Calculations on the (110) surface of YMnAu₄ (space group P4/mmm, No. 123) (10.0 Å thick film) with GGA-PBEsol yield a density of states within about 0.2 eV of the Fermi level of 0.506 states/eV per atom, a spin polarisation near the Fermi level of -23.48 % and a largest spin moment on one atom of 4.065 μB.